Calculated properties

With RPBE, we obtain for As on the Si site at the (011) twin boundary in C54 TiSi2 (A = 1.13 nm² per solute, unit cell set with c > b > a) (remark: not checked against measurements) a segregation energy at the most stable site, relative to a substitutional site in bulk TiSi2 (negative = favorable segregation) of -0.02 eV. Calculations on C replacing Si at the coherent interface between C54-TiSi2(001) and O-terminated α-quartz SiO2(0001) (solute coverage of one atom per 0.59 nm², surface unit cells matched 1:1, relative rotation 0.1°, -2.9% and -3.4% strain on SiO2, a < b < c setting) with RPBE (remark: not checked against measurements; an idealized interface, with no sites tried inside the SiO2; the solute relaxes over 1 Å off that site) yield a segregation energy at the most stable site, relative to a substitutional site in bulk TiSi2 (negative = favorable segregation) of -3.02 eV.